DFT results

the coincidence interface of B20 CoSi(001) with O-terminated α-quartz SiO2(0001) (matched at 8:7 surface cells, rotated by 0°, SiO2 strained by 2.9% and 1.8%) was studied in DFT (r2SCAN) (remark: an idealized interface; a lower structure may exist; the partner has distorted; the interface was relaxed in a higher electronic state), where its shortest Co-O distance across the interface equals 1.89 Å, its shortest Co-Si distance across the interface equals 3.05 Å, its shortest Si-O distance across the interface equals 1.63 Å and its shortest Si-Si distance across the interface equals 2.90 Å.